According to EAM (force field), 4H-Ag (space group P63/mmc) (-0.75% uniaxial strain along [1-100]) has a lowest optical phonon at the zone centre (negative if imaginary) of 48.47 cm⁻¹.

At the PET-MAD-S 1.6 (machine-learned potential) level, PbGe₄Se₂Te₃ (space group Cm) shows a lowest optical phonon at the zone centre (negative if imaginary) of 39.55 cm⁻¹.

According to PET-OMat-S (machine-learned potential), GeSi₂ (space group I-4m2) has a lowest optical phonon at the zone centre (negative if imaginary) of 102.7 cm⁻¹.

At the GFN1-xTB (tight binding) level, wurtzite Si₀.₅Ge₀.₅ (under uniaxial strain of +2% in the [1-100] direction, other dimensions fixed) shows a lowest optical phonon at the zone centre (negative if imaginary) of 63.89 cm⁻¹.

According to PET-MAD-S 1.6 (machine-learned potential), Th₂Sn (space group I4/mcm) has a lowest optical phonon at the zone centre (negative if imaginary) of 38.16 cm⁻¹.

According to DFT (PBEsol), InGaAlP₃ (space group P3m1) has a lowest optical phonon at the zone centre (negative if imaginary) of 57.76 cm⁻¹.

According to MACE-MPA-0 (machine-learned potential), LiBiHf2O6 (space group P4/mmm) has a lowest optical phonon at the zone centre (negative if imaginary) of -251.0 cm⁻¹.

According to DFT-LDA, a two-dimensional crystal of GeSe has a lowest optical phonon at the zone centre (negative if imaginary) of 76.42 cm⁻¹.

At the DFT (PBE) level, ordered Ga₀.₅Al₀.₅Sb (space group P3m1) (-1.5% (11-20) biaxial strain) shows a lowest optical phonon at the zone centre (negative if imaginary) of 37.98 cm⁻¹.

According to DFT (PBE), a sheet of InGaSSe has a lowest optical phonon at the zone centre (negative if imaginary) of 47.62 cm⁻¹.

At the DFT (PBE) level, SrMgSeTe (space group R3m) shows a lowest optical phonon at the zone centre (negative if imaginary) of 82.35 cm⁻¹.

At the DFT (PBE) level, L12 Pt3In (space group Pm-3m) shows a lowest optical phonon at the zone centre (negative if imaginary) of 96.48 cm⁻¹.

According to SevenNet-0 (machine-learned potential), K₂ZnZrS₄ (space group F-43m) has a lowest optical phonon at the zone centre (negative if imaginary) of -134.7 cm⁻¹.

According to PET-OMat-S+D3(BJ) (machine-learned potential), Al₅B₂P₇ (space group Imm2) has a lowest optical phonon at the zone centre (negative if imaginary) of 87.75 cm⁻¹.

According to DFT (PBE), Pb₂SnTiO₆ (space group P4/mmm) has a lowest optical phonon at the zone centre (negative if imaginary) of -213.2 cm⁻¹.

At the DFT (PBE) level, low cristobalite (SiO₂) (-0.5% uniaxial deformation along [001]) shows a lowest optical phonon at the zone centre (negative if imaginary) of 43.25 cm⁻¹.

At the optB88-vdW level, WC-type VN shows a lowest optical phonon at the zone centre (negative if imaginary) of 534.4 cm⁻¹.

At the SevenNet-l3i5 (machine-learned potential) level, Pd6InBBi (space group P-6) shows a lowest optical phonon at the zone centre (negative if imaginary) of -56.32 cm⁻¹.

According to MACE-MPA-0 (machine-learned potential), YSc₆AlN₈ (space group Pmm2) has a lowest optical phonon at the zone centre (negative if imaginary) of -197.9 cm⁻¹.

At the PET-MAD-S 1.6 (machine-learned potential) level, cubic PdSe₂ shows a lowest optical phonon at the zone centre (negative if imaginary) of 68.99 cm⁻¹.

At the DFT (PBE) level, Al2PSb (space group P-4m2) shows a lowest optical phonon at the zone centre (negative if imaginary) of 98.10 cm⁻¹.

According to MACE-MPA-0 (machine-learned potential), ScGa₂Al₃N₆ (space group P3m1) has a lowest optical phonon at the zone centre (negative if imaginary) of 67.75 cm⁻¹.

According to PET-OMAD-S (machine-learned potential), ordered Ga₀.₅In₀.₅As (space group P3m1) has a lowest optical phonon at the zone centre (negative if imaginary) of 35.12 cm⁻¹.

At the MACE-MPA-0 (machine-learned potential) level, PdCr₂RuP₄ (space group P-3m1) shows a lowest optical phonon at the zone centre (negative if imaginary) of 62.23 cm⁻¹.